Ti$_{3}$Ru$_{2}$Au(110) slab (P4/mmm), 8.6 Å thick by r2SCAN -> WF 4.48 eV